First-principles data

1T-PtSe<sub>2</sub> [P-3m1, #164], two-dimensional crystal, 2 layers
functional: LDA (VWN)
computed smallest direct gap: 0.743 eV